formula, system, functional, remark, result
gaseous SnFCl, name: chlorofluorotin, binary-encounter-Bethe (BEB) theory on G0W0 levels//ωB97X-D3(BJ), not checked against measurements, electron-impact TICS at 12 eV 0.206 Å²; electron-impact TICS at 15 eV 1.31 Å²; electron-impact TICS at 20 eV 3.31 Å²; electron-impact TICS at 30 eV 5.94 Å²; electron-impact TICS at 50 eV 7.97 Å²; electron-impact TICS at 70 eV 8.36 Å²
gaseous SiMe3(OAc), name: (acetato)trimethylsilane, binary-encounter-Bethe (BEB) theory on Hartree-Fock orbitals with an ωB97M-V threshold, not checked against measurements, electron-impact TICS at 12 eV 0.213 Å²; electron-impact TICS at 15 eV 1.24 Å²
gaseous GeHBr3, name: tribromogermane, binary-encounter-Bethe (BEB) theory on G0W0 levels//ωB97X-D3(BJ), not checked against measurements, electron-impact TICS at 12 eV 0.599 Å²; electron-impact TICS at 15 eV 3.32 Å²; electron-impact TICS at 20 eV 7.60 Å²; electron-impact TICS at 30 eV 12.7 Å²; electron-impact TICS at 50 eV 16.0 Å²; electron-impact TICS at 70 eV 16.1 Å²
gaseous Si(CF3)F2, name: difluoro(trifluoromethyl)silicon, binary-encounter-Bethe (BEB) theory on G0W0 levels//ωB97X-D3(BJ), not checked against measurements, electron-impact TICS at 12 eV 0.0803 Å²; electron-impact TICS at 15 eV 0.287 Å²; electron-impact TICS at 20 eV 1.35 Å²; electron-impact TICS at 30 eV 4.29 Å²; electron-impact TICS at 50 eV 7.57 Å²; electron-impact TICS at 70 eV 8.98 Å²
gaseous AsCl3, name: arsenic trichloride, binary-encounter-Bethe (BEB) theory on G0W0 levels//ωB97X-D3(BJ), not checked against measurements, electron-impact TICS at 12 eV 0.175 Å²; electron-impact TICS at 15 eV 1.96 Å²; electron-impact TICS at 20 eV 5.47 Å²; electron-impact TICS at 30 eV 10.0 Å²; electron-impact TICS at 50 eV 13.4 Å²; electron-impact TICS at 70 eV 13.8 Å²
gaseous ScCl3(AsH3), name: (arsine)trichloroscandium, binary-encounter-Bethe (BEB) theory on G0W0 levels//ωB97X-D3(BJ), not checked against measurements, electron-impact TICS at 12 eV 0.259 Å²; electron-impact TICS at 15 eV 3.15 Å²; electron-impact TICS at 20 eV 8.07 Å²; electron-impact TICS at 30 eV 14.2 Å²; electron-impact TICS at 50 eV 18.5 Å²; electron-impact TICS at 70 eV 19.0 Å²
gaseous GaO, name: gallium monoxide, binary-encounter-Bethe (BEB) theory on G0W0 levels//ωB97X-D3(BJ), not checked against measurements, electron-impact TICS at 12 eV 0.275 Å²; electron-impact TICS at 15 eV 1.01 Å²; electron-impact TICS at 20 eV 2.10 Å²; electron-impact TICS at 30 eV 3.44 Å²; electron-impact TICS at 50 eV 4.68 Å²; electron-impact TICS at 70 eV 5.04 Å²
gaseous PN, name: phosphorus mononitride, binary-encounter-Bethe (BEB) theory on Hartree-Fock orbitals with an ωB97M-V threshold, not checked against measurements, electron-impact TICS at 12 eV 0.0106 Å²
gaseous NbCl5(thf), name: pentachloro(tetrahydrofuran)niobium, binary-encounter-Bethe (BEB) theory on G0W0 levels//ωB97X-D3(BJ), not checked against measurements, electron-impact TICS at 12 eV 0.847 Å²; electron-impact TICS at 15 eV 5.04 Å²; electron-impact TICS at 20 eV 13.1 Å²; electron-impact TICS at 30 eV 24.2 Å²; electron-impact TICS at 50 eV 32.9 Å²; electron-impact TICS at 70 eV 34.5 Å²
gaseous GeMe4, name: tetramethylgermane, binary-encounter-Bethe (BEB) theory on G0W0 levels//ωB97X-D3(BJ), not checked against measurements, electron-impact TICS at 12 eV 0.594 Å²; electron-impact TICS at 15 eV 2.25 Å²; electron-impact TICS at 20 eV 6.39 Å²; electron-impact TICS at 30 eV 12.0 Å²; electron-impact TICS at 50 eV 16.2 Å²; electron-impact TICS at 70 eV 16.8 Å²
gaseous NbCl5(NHMe2), name: pentachloro(dimethylamine)niobium, binary-encounter-Bethe (BEB) theory on Hartree-Fock orbitals with an ωB97M-V threshold, not checked against measurements, electron-impact TICS at 12 eV 0.181 Å²; electron-impact TICS at 15 eV 2.39 Å²; electron-impact TICS at 20 eV 8.51 Å²; electron-impact TICS at 30 eV 17.1 Å²; electron-impact TICS at 50 eV 24.4 Å²; electron-impact TICS at 70 eV 26.0 Å²
gaseous i-C3F7, name: heptafluoroisopropyl radical, binary-encounter-Bethe (BEB) theory on G0W0 levels//ωB97X-D3(BJ), not checked against measurements, electron-impact TICS at 12 eV 0.0321 Å²; electron-impact TICS at 15 eV 0.150 Å²; electron-impact TICS at 20 eV 1.22 Å²; electron-impact TICS at 30 eV 4.77 Å²; electron-impact TICS at 50 eV 9.16 Å²; electron-impact TICS at 70 eV 11.2 Å²